SrCd6ZnAg3 (Amm2) by HSE => N(E) within ~0.4 eV of EF 0.358 states/eV per atom